Computed values

formula  space group  theory  result
Rh₃Y  P6₃/mmc  r2SCAN  volume per atom 17.1 Å^3/atom
Ac4TeSeS4  P21/m  r²SCAN+rVV10  volumetric mass density 6.97 g/cm³; formation energy with respect to competing phases 36 meV atom⁻¹; cohesive energy (E_coh) 5.69 eV atom⁻¹
O₈Ti₃Zr  C222  r2SCAN  volumetric mass density 4.14 g/cm³; formation energy with respect to competing phases 33 meV atom⁻¹; cohesive energy (E_coh) 6.94 eV atom⁻¹
Ba₅O₂Sb₂  Amm2  r2SCAN  volume per atom 33.5 Å^3/atom